Simulation summary

CaInGeH in P3m1 by rSCAN -> computed band gap 0.66 eV